According to DFT-PBEsol, Lu5C (R-3m) has an elastic constant C33 of 113.7 GPa, an elastic constant C44 of 17.78 GPa, a Poisson's ratio (Hill average) of 0.269, a longitudinal speed of sound in a polycrystal of 3.078 km/s, a transverse speed of sound in a polycrystal of 1.729 km/s and an elastic Debye temperature of 199.1 K.